Computed values

Rh(111) (clean surface), ordered monolayer of the carboxylic acid C7HF5O2 (R-COOH → RCOO* + ½ H2, R = pentafluorophenyl), molecules packed at 3.22 per nm², 2 to a cell by rev-vdW-DF2 (remark: this kind of calculation missed its lab check) -> height of the monolayer's topmost atom above that of the uncoated surface, excluding hydrogen atoms 8.4 Å